Computed values

Formula, Space group, System, Functional, Calculated bandgap [eV]
ordered Ba0.5Ca0.5O2, "P-1, No. 2", no spin, PBE0, 5.72
Y5AlTiSi5O21, "P1, No. 1", -, PBE0, 6.63
cesium rhodium platinum germanide (Cs2Rh2PtGe3), "Cmcm, No. 63", -, DFT-PBEsol, 0.00
cesium zinc aluminum fluoride (CsZnAlF6), "Imma, No. 74", -, DFT-HSE06, 7.62
CsCu2VS4, P2221, -, DFT-HSE06, 2.02
zirconium gallium silicide (ZrGaSi), "Cmcm, No. 63", -, DFT-r2SCAN, 0.00
Cs5Sr2Ta2O8F3, "R-3m, No. 166", -, PBE0, 5.76
monoclinic LaTaO4, P21/c, -, DFT-HSE06, 5.12